Calculated properties

According to HSE06 on r2SCAN geometries, S on N's site at the perfect basal screw dislocation in gallium(III) nitride (GaN) (P6_3mc, no. 186) (Burgers vector 1/3⟨11-20⟩, line along ⟨11-20⟩, core structure: shuffle set, in the middle of a six-membered ring, one defect per 12.7 Å of line) (remark: not checked against measurements) has a thermodynamically stable defect charge state at the core, midgap Fermi level of 1 e and a stable q (bulk site, EF − EV = Eg/2) of 1 e. At the HSE06 on r2SCAN geometries level, Ti on Ga's site at the Ga core of the Lomer edge dislocation in gallium(III) arsenide (GaAs) (F-43m, no. 216) (Burgers vector 1/2⟨110⟩, line along ⟨110⟩, glide plane (001), core structure: 5/7 ring, one defect per 16.0 Å of line) (remark: not checked against measurements; the crystal between the cell's cores is strongly sheared) shows a thermodynamically stable defect charge state at the core, EF at 47% of the band gap above the VBM of 0.00 e, a lowest-formation-energy charge state in the bulk crystal, EF − EV = 47% of Eg of 0.00 e, an ε(+1/0) − E_VBM,bulk at the core of 0.48 eV, a Fermi level above the bulk VBM at which the defect in the bulk changes between charge states +1 and 0 of 0.29 eV and a Fermi level above the bulk VBM at which the defect in the bulk changes between charge states 0 and -1 of 1.17 eV. According to HSE06 on r2SCAN geometries, Ti on In's site at the P core of the 90° Shockley partial in indium(III) phosphide (InP) (F-43m, no. 216) (Burgers vector 1/6⟨112⟩, line along ⟨110⟩, glide plane (111), core structure: glide set, with the double-period reconstruction, one defect per 16.7 Å of line) (remark: not checked against measurements) has a thermodynamically stable defect charge state at the core, midgap Fermi level of 0.00 e, a stable q (bulk site, EF − EV = Eg/2) of 0.00 e, an ε(0/-1) − E_VBM,bulk at the core of 0.95 eV and a Fermi level above the bulk VBM at which the defect in the bulk changes between charge states +1 and 0 of 0.59 eV. At the HSE06 on r2SCAN geometries level, interstitial Li at the threading screw (c-type) dislocation in AlN (P63mc) (Burgers vector [0001], line along [0001], lowest core structure found, one defect per 10.0 Å of line) (remark: not checked against measurements) shows a thermodynamically stable defect charge state at the core, midgap Fermi level of 1 e, a stable q (bulk site, EF − EV = Eg/2) of 1 e and an ε(+1/-1) − E_VBM,bulk at the core of 3.23 eV.